Crystal, Space group, Case, Functional, Remark, Result
4H-SiC, "P63mc, no. 186", "complex formed by a carbon self-interstitial and a boron dopant on a silicon site, in its lowest form at each charge", DD-r2SCAN, not checked against measurements, lowest principal elastic dipole moment at charge 0 (positive sign: defect expands the lattice) -6.0 eV; intermediate eigenvalue of the elastic dipole tensor in charge state 0 (positive for lattice expansion) -4.1 eV; largest principal value of the elastic dipole tensor in charge state 0 (positive for lattice expansion) 22.9 eV
formation of HN(CH3)2* and Al* from Al(N(CH3)2)* and H* on the Al/Ru-terminated (110) surface of RuAl, -, -, harmonic transition-state theory on optB88-vdW//rev-vdW-DF2, "the same calculation in rev-vdW-DF2 missed its lab check on barriers; the saddle is only one stage's, and another may be higher; DFT didn't follow the whole path", "log10 of the forward reaction rate per site in s⁻¹ at unit coverages and 200 °C -1.0; log10 of the forward reaction rate per site in s⁻¹ at unit coverages and 300 °C 1.4; log10 of the forward reaction rate per site in s⁻¹ at unit coverages and 400 °C 3.0; log10(k_rev/s⁻¹) at 300 °C, per site at unit coverages 7.0"
adsorbate-free TiC(100), -, "ordered monolayer of the carboxylic acid C13H26O2 (R-COOH → RCOO* + ½ H2, R = dodecyl), 3.57 molecules per nm², 1 per cell", optB88-vdW on rev-vdW-DF2 geometries, not checked against measurements; noisy by about 0.05 eV, surface work function prior to functionalisation 4.71 eV
the reaction Ru(hfac)2(CO)2* + O* → Ru(hfac)2(CO)* + CO2* on Ru(0001), -, hfac: hexafluoroacetylacetonate, optB88-vdW//rev-vdW-DF2, this method puts whole depositions too far uphill, ΔE_rxn (species adsorbed separately) 0.00 eV
cubic ZrN, "Fm-3m, no. 225", "Os impurity, rich limits set by the pure elements or spontaneous vacancies, ignoring other compounds", RPBE on r2SCAN geometries, not checked against measurements, "Q_int (equilibrium, Zr-rich, from the most stable site) 5.31 eV; Q_int (equilibrium, N-rich, from the most stable site) 6.48 eV"
"TiN(100) slab, initially bare, with S surface coverage of 2.8 atoms per square nanometre", -, "reaction 1/2 S2(g) → S(surface), 0.71 nm² cell", r2SCAN+rVV10, "not checked against measurements; a rebuilt layer, which a real surface needn't reach", ΔEr averaged over coverage from 0 to this value -1.57 eV; average ΔE of reaction over the coverage range from 1.4 per nm² to the present coverage -1.36 eV
"amorphous multicomponent oxide with In, Ga and Zn cations in a mole ratio of 4:1:1", -, "O atom (bonded to 4 In; 3.76 Å from the defect) at an O vacancy (charge 0; the missing O was bonded to 3 In; nearest metals In at 1.7 Å, In at 2.1 Å, In at 2.5 Å, In at 3.1 Å and In at 3.1 Å)", r²SCAN, not checked against measurements; a learned potential made the glass; it may ionize in a larger cell; with the core hole its sign may differ, "initial-state O 1s binding energy relative to the average for oxygen in the defect-free film -0.21 eV; ΔEB(O 1s, initial state) with respect to the same site in the defect-free cell -0.08 eV"
HfO2, Pca21, "N on O's site next to Zr on Hf's site, charge 0, spin 1/2, on the O site with 3 Hf at a mean 2.10 Å, about C1 symmetry, nucleus: N with 2 Hf at 2.10 to 2.18 Å and 1 Zr at 2.19 Å, part of the defect and with the most spin", HSE, the electron may be partly the host's own, a_iso(¹⁴N) 18.6 MHz; dipolar hyperfine coupling T of ¹⁴N (A∥ = A_iso + 2T) 37.0 MHz; CQ(¹⁴N) 6.08 MHz; asymmetry of the EFG tensor 0.15; net unpaired spin inside the atomic Voronoi polyhedron 0.842 electrons; integrated s spin density inside the atomic PAW sphere 0.017 electrons